First-principles data

(V_O + H) near the interface of amorphous SiO₂ with overlying orthorhombic Hf₀.₅Zr₀.₅O₂(100), located 3.0 Å inside the orthorhombic Hf₀.₅Zr₀.₅O₂ layer from interface 1
functional: HISS
remark: one site in one model; shallow levels aren't counted; the passivant doesn't stay bonded at the defect; a nearby site is lower; a lower state of another sort isn't counted; includes a wider rearrangement of the stack; its depth differs with its charge
stable charge q for EF at the VBM of orthorhombic Hf₀.₅Zr₀.₅O₂: 3 e
stable charge state (EF at CBM of orthorhombic Hf₀.₅Zr₀.₅O₂): -1 e

single oxygen vacancy near the interface between (100)-oriented orthorhombic Hf₀.₅Zr₀.₅O₂ and the amorphous Al₂O₃ beneath it, 0.0 Å deep in a-Al₂O₃, measured from interface 1
functional: r²SCAN
remark: one site in one model; shallow levels aren't counted; a lower structure may be missing
stable charge q for EF at the VBM of orthorhombic Hf₀.₅Zr₀.₅O₂: 2 e
stable charge state (EF at CBM of orthorhombic Hf₀.₅Zr₀.₅O₂): 0.00 e